At the r²SCAN level, orthorhombic Ti₃Nb₂B₆ in Cmmm shows a ratio of absorption cross-section to particle volume for a small sphere suspended in water at wavelengths of 400 to 700 nm of 12 μm²/μm³ and a ratio of absorption cross-section to particle volume for a small sphere suspended in water at wavelengths of 700 to 1350 nm of 5.7 μm²/μm³.

At the r²SCAN+rVV10 level, Li3IBr2 in Imm2 shows a zz component of the I electric-field-gradient tensor in its principal axis system of -3.81 ×10²¹ V/m², an I quadrupolar asymmetry parameter ηQ of 0.77, a size of the I NMR quadrupolar coupling CQ of 63.4 MHz, a position of the highest-frequency peak in the iodine NQR spectrum of 17.4 MHz, a zz component of the Br electric-field-gradient tensor in its principal axis system of 1.39 ×10²¹ V/m² and a Br quadrupolar asymmetry parameter ηQ of 0.94.

At the r²SCAN level, KCuZnS2 in Cmme shows a K 3p orbital occupancy per atom of 6.0, a mean energy of the filled potassium 3p states measured from the valence band edge of -14.24 eV, a Cu 3d orbital occupancy per atom of 9.7, a mean energy of the filled copper 3d states measured from the valence band edge of -1.66 eV, a Zn 3d orbital occupancy per atom of 10 and a mean energy of the filled zinc 3d states measured from the valence band edge of -6.78 eV.

According to r²SCAN+rVV10 shifted to the HSE06 gap, tetragonal Cs₂CaYbBi₂ in P4̄m2 has a real part of the refractive index at 589 nm with the electric field perpendicular to c of 2.65 and an index of refraction along c at a wavelength of 589 nm of 2.58.